Computed values

hexagonal TlInS₂(0001) on a tetragonal BaTiO₃(100) substrate by r2SCAN+rVV10 with HSE06 band edges -> hole barrier from TlInS₂ into BaTiO₃ 3.01 eV, electron barrier from BaTiO₃ into TlInS₂ 0.510 eV
L10 MnPt(110)/tetragonal PtS(100) by r2SCAN+rVV10 -> shortest distance across the interface 2.47 Å, interfacial dipole 0.0234 eV
P63/mmc TlInS2(0001) on C2/m Zn2V2O7(110) by r2SCAN+rVV10 -> work of separation per unit area 0.329 J m-2, shortest distance across the interface 3.03 Å, interfacial dipole -0.803 eV
bilayer with ZrNBr on top of Sb₂Te₂Se by r2SCAN+rVV10 with HSE06 band edges -> electron barrier from Sb₂Te₂Se into ZrNBr 0.00879 eV
bilayer with WTeSe on top of PtTeSe by r2SCAN+rVV10 with HSE06 band edges (remark: this method failed a lab check: barrier for holes) -> hole barrier from PtTeSe into WTeSe -0.180 eV
Fm-3m LaS(100) on F-43m CdS(100) by r2SCAN+rVV10 -> shortest distance across the interface 2.77 Å, interfacial dipole -4.51 eV
cubic Laves phase YPt₂(111)/trigonal SrZn₂P₂(0001) by r2SCAN+rVV10 (remark: this method failed a lab check: work of separation) -> work of separation per unit area 2.28 J m-2
Ruddlesden-Popper Ba₂ZrS₄(001) on a ferroelectric orthorhombic HfO₂(100) substrate by r2SCAN+rVV10 with HSE06 band edges -> hole barrier from Ba₂ZrS₄ into HfO₂ 2.16 eV, electron barrier from HfO₂ into Ba₂ZrS₄ -2.52 eV
GaS on MoSeTe by r2SCAN+rVV10 -> interlayer binding energy 14.5 meV/Å^2, interlayer separation 3.76 Å, interfacial dipole -0.00562 eV
Immm V3B4(112) on P-62m CaAgAs(10-10) by r2SCAN+rVV10 -> shortest distance across the interface 2.07 Å, interfacial dipole 1.35 eV
rhombohedral BaTiF₆(101̄0)/cubic SnTe(100) by r2SCAN+rVV10 -> work of separation per unit area 0.202 J m-2, shortest distance across the interface 2.99 Å, interfacial dipole 0.148 eV
bilayer with Mo₀.₇₅W₀.₂₅S₂ on top of PtTe₂ by HSE06 with r2SCAN's spin-orbit shift -> computed bandgap of PtTe₂ 0.646 eV, computed bandgap of Mo₀.₇₅W₀.₂₅S₂ 2.06 eV
NaCl-type LiH(100) on a kesterite Cu₂ZnSnS₄(001) substrate, coincidence cell 2 by r2SCAN+rVV10 with HSE06 band edges -> hole barrier from LiH into Cu₂ZnSnS₄ -0.769 eV, electron barrier from Cu₂ZnSnS₄ into LiH 1.86 eV
cubic LaMg₂(111)/hexagonal Hf(0001) by r2SCAN+rVV10 -> work of separation per unit area 2.50 J m-2, shortest distance across the interface 3.12 Å, contact potential Vc -0.872 eV
film of MAX-phase Ti₂AlN(0001) on cubic BaO(100) by r2SCAN+rVV10 with HSE06 band edges (remark: this method failed a lab check: a barrier's change between two metals on one substrate) -> electron Schottky barrier 1.08 eV, hole Schottky barrier 2.15 eV
Pnma SrCaSi(100) on I-42d SiO2(101) by r2SCAN+rVV10 -> work of separation per unit area 1.28 J m-2, shortest distance across the interface 2.23 Å, interfacial dipole -2.13 eV